DFT results

DFT (LDA) gives a 2D form of SbSeCl (P3m1) (4-layer slab) (remark: doubtful) a work function of 4.71 eV.